DFT results

crystal; symmetry; functional; bulk modulus [GPa]; lab value
alpha-CaF2; -; PET-OMAD-S (machine-learned potential); 83; bulk modulus 86.3 GPa (fluorite, 298 K, adiabatic, from single-crystal constants)
In3SbPAs; P3m1, #156; PET-OMAD-S+D3(BJ) (machine-learned potential); 55; -
Ba2SbVO6; P4/mmm, #123; PET-OMat-S (machine-learned potential); 135; -
CGe4Si7; Cm, #8; PBEsol; 92; -
CdSnO3; Pca21; MACE-MPA-0 (machine-learned potential); 141; CdSnO3 (phase not stated): bulk modulus 185 GPa
CSi7; P-4m2, #115; PBEsol; 108; -
FeMnSi; P6_3/mmc, #194; MACE-MPA-0 (machine-learned potential); 132; -
ordered Ta0.5Nb0.5P; Imm2, #44; PET-OMat-S (machine-learned potential); 197; -